Simulation summary

niobium molybdenum nitride NbMoN2 [P63/mmc, no. 194], biaxial ε∥ = -3%, (0001) plane by PBE -> out-of-plane strain normal to (0001) 1.423 %
zirconium tantalum tungsten carbide ZrTa4W3C8 [R3m, no. 160], biaxial ε∥ = -1.6%, (0001) plane by PBEsol -> out-of-plane strain normal to (0001) 1.472 %
Sc2GaAlO6 [P-6m2], -3% biaxial strain in the (0001) plane by LDA -> out-of-plane strain normal to (0001) 2.882 %
Sn3Si4Ge7 [R3m], +1.5% biaxial strain in the (0001) plane by PBE -> out-of-plane strain normal to (0001) -0.570 %
indium gallium phosphide In2Ga5P7 [R3m, no. 160], biaxial ε∥ = +1.5%, (0001) plane by PBE -> out-of-plane strain normal to (0001) -0.657 %
GaInPSb [P3m1, no. 156], biaxial ε∥ = -1.6%, (0001) plane by PBE -> out-of-plane strain normal to (0001) 0.847 %
Hf2S4Se2Zr [P3m1, no. 156], biaxial ε∥ = -1%, (0001) plane by PBE+D3(BJ) -> out-of-plane strain normal to (0001) 0.391 %
alpha-Ti, biaxial ε∥ = -0.8%, (0001) plane by PBE -> out-of-plane strain normal to (0001) 0.632 %
BrNbSb [P3m1, no. 156], biaxial ε∥ = -1%, (0001) plane by PBE+D3(BJ) -> out-of-plane strain normal to (0001) 0.508 %
B2NP [R3m, no. 160], biaxial ε∥ = -0.75%, (0001) plane by PBE -> out-of-plane strain normal to (0001) 0.180 %
AsGaInSb [R3m, no. 160], biaxial ε∥ = +1%, (0001) plane by PBE -> out-of-plane strain normal to (0001) -0.470 %
GaAlN2 [P3m1], -1.5% biaxial strain in the (0001) plane by PBEsol -> out-of-plane strain normal to (0001) 0.758 %